First-principles data

Tm2AlGe3 [Pnma] by r²SCAN, with a core hole → average Al 2p3/2 binding energy (core-hole method) 73.09 eV, range of Al 2p3/2 core-level binding energies across sites 0.00 eV